Calculated properties

| Formula | Case | Theory | Remark | Result |
|---|---|---|---|---|
| low-density non-crystalline InGaZnO4 (mass density 5.24 g/cm³) | O atom (bonded to 1 Ga and 2 Zn; 2.80 Å from the defect) at an O vacancy holding one H (charge +1; as H on metal; the missing O was bonded to 2 Ga and 1 Zn; nearest metals Ga at 1.9 Å, Zn at 2.7 Å, Ga at 3.1 Å, Zn at 3.2 Å and Ga at 3.3 Å) | LAK on r2SCAN geometries | such values missed their lab check; a learned potential made the glass | ¹⁷O quadrupole coupling constant (C_Q) 5.42 MHz |
| amorphous indium zinc oxide with an atomic In:Zn ratio of 1:2 | O atom (bonded to 1 In and 2 Zn; 2.62 Å from the defect) at interstitial H (charge -1; as H on metal; nearest metals Zn at 1.6 Å, In at 1.9 Å, Zn at 2.7 Å, Zn at 2.8 Å and Zn at 2.8 Å) | r2SCAN | such values missed their lab check; a learned potential made the glass; the structure isn't a minimum in HSE06; usually not the lowest form at this charge; the sign means little, as η is near 1 | ¹⁷O quadrupole coupling constant (C_Q) 4.01 MHz; asymmetry η_Q of the quadrupole coupling tensor 0.95 |
| amorphous phase of In-Ga-Zn-O with 2:1:1 cation stoichiometry | O atom (neighbours In at 2.09 Å (which has 5 O), In at 2.16 Å (6 O), Zn at 2.33 Å (5 O), In at 2.38 Å (6 O); 2.59 Å from the defect) at interstitial H (charge -1; as H on metal; nearest metals Ga at 1.6 Å, Zn at 2.4 Å, In at 2.7 Å, In at 3.3 Å and In at 3.3 Å) | HSE06 on r2SCAN geometries | such values missed their lab check; a learned potential made the glass; usually not the lowest form at this charge | ¹⁷O quadrupole coupling constant (C_Q) 3.79 MHz; asymmetry η_Q of the quadrupole coupling tensor 0.56 |
| amorphous In-Ga-Zn oxide (In:Ga:Zn = 3:1:1) | O atom (bonded to 3 In; 3.24 Å from the defect) at interstitial H (charge +1; as a hydroxyl; nearest metals Ga at 2.6 Å, In at 2.6 Å, In at 2.6 Å, In at 3.0 Å and Zn at 3.2 Å) | LAK on r2SCAN geometries | such values missed their lab check; a learned potential made the glass | ¹⁷O quadrupole coupling constant (C_Q) 4.59 MHz |